Simulation summary

| Formula | Space group | System | Method | Density of states within about 0.4 eV of the Fermi level [states/eV per atom] |
|---|---|---|---|---|
| WCr4Ga | F-43m | Cu substituting for Cr, 1 in 16 | r2SCAN | 0.672 |
| HfZr3 | Pmm2 | neutral Zr interstitial, 32-atom cell | PBEsol | 1.143 |